Calculated properties

1. CaMg$_2$CdTe$_4$ (I4/mmm): PET-MAD-S 1.6 (machine-learned potential) E$_{form}$ -1.1 eV/atom
2. TiTaWAl (P4mm): LDA (remark: doubtful: it includes the strain energy of another functional's geometry) E$_{form}$ -0.2 eV/atom
3. MnPdCo$_3$Ni$_3$ (Pm): PBEsol E$_{form}$ 0.1 eV/atom
4. Sn2As2Te5 (P-3m1): rVV10 E$_{form}$ -0.1 eV/atom
5. CaMgCu$_4$Si$_2$Se$_6$Te$_2$ (Cm): PBEsol E$_{form}$ -0.5 eV/atom
6. BaCaAg2TeSF2 (Imm2): r2SCAN E$_{form}$ -2.2 eV/atom
7. Sc$_5$Ag$_4$Al (P4/mmm): r²SCAN-L (remark: doubtful: it includes the strain energy of another functional's geometry) E$_{form}$ -0.3 eV/atom
8. Cu$_4$Ni$_2$InSn (Imma): HSE06 E$_{form}$ -0.1 eV/atom
9. In$_4$GaNAs$_4$ (I-4): LDA (remark: doubtful: it includes the strain energy of another functional's geometry) E$_{form}$ -0.2 eV/atom
10. MnP-type vanadium monosulfide: vdW-DF-C09 (remark: doubtful: it includes the strain energy of another functional's geometry) E$_{form}$ -1.3 eV/atom; vs expt.: VS (phase not stated): formation enthalpy -45 kcal/mol (298 K)
11. CaLaRh$_4$In$_2$ (P-6m2): PBEsol E$_{form}$ -0.4 eV/atom
12. LaY5C3Se3 (Cm): r2SCAN E$_{form}$ -1.4 eV/atom
13. Ir$_2$PdNi (R-3m): MACE-MPA-0 (machine-learned potential) E$_{form}$ 0.1 eV/atom
14. Ta$_4$CoIr$_5$Al$_6$ (I-42m): PBEsol E$_{form}$ -0.4 eV/atom
15. Ta$_3$Te$_2$ (I4/mmm), atomically thin sheet, number of layers: 1: rVV10 E$_{form}$ -0.1 eV/atom
16. RuAsS (P2$_1$): HSE06 E$_{form}$ -0.7 eV/atom
17. MgZr3Ir2NiAlGa (Pm): TM (remark: doubtful: it includes the strain energy of another functional's geometry) E$_{form}$ -0.7 eV/atom
18. FePtCu$_2$ (I-4m2): vdW-DF-C09 (remark: doubtful: it includes the strain energy of another functional's geometry) E$_{form}$ 0.0 eV/atom
19. La$_2$ZnGa$_2$ (C2/m): r2SCAN E$_{form}$ -0.6 eV/atom
20. BaGa2Ge2 (P-3m1): PBEsol E$_{form}$ -0.4 eV/atom
21. In4Ga2PAs5 (Pm): HSE06 E$_{form}$ -0.4 eV/atom
22. Mg$_4$Ag$_2$Au$_4$InHg (P2/m): r²SCAN+SOC (remark: doubtful: it includes the strain energy of another functional's geometry) E$_{form}$ -0.4 eV/atom
23. RhPt2Cu2Ni3 (C2/m): r2SCAN E$_{form}$ 0.0 eV/atom
24. MgZn$_3$STe$_3$ (Amm2): HSE06 E$_{form}$ -0.7 eV/atom